First-principles data

In2GaP3 [I-4m2], at 4 GPa
functional: r2SCAN
computed bandgap: 1.49 eV